Computed values

According to PBEsol on r2SCAN geometries, Ru on Zr's site in amorphous Ni50Zr50 (mean over sites) (remark: the same calculation in r2SCAN missed its lab check; a learned potential made the glass; only 1 site gave a value; sites were chosen for an easy hop of the host's atom) has a difference in vacancy-mediated diffusion activation energy from Zr self-diffusion, taken as barrier difference less vacancy binding energy of 0.91 eV.
At the RPBE on r2SCAN geometries level, an Mo atom occupying an Zr site in amorphous Ru50Zr50 (avg. over sites) (remark: the same calculation in r2SCAN missed its lab check; a learned potential made the glass; only 1 site gave a value; sites were chosen for an easy hop of the host's atom) shows a difference in vacancy-mediated diffusion activation energy from Zr self-diffusion, taken as barrier difference less vacancy binding energy of 0.43 eV.